Computed values

Within r2SCAN with HSE06 band edges, the v$_\text{Mg}$ defect in MgCdSi$_{2}$As$_{4}$ (I$\bar{4}$) (remark: further charges may be stable) is found to have a (-1/-2) thermodynamic transition level above the valence band edge of 0.70 eV and a (-1/-2) thermodynamic transition level below the conduction band edge of 1.19 eV.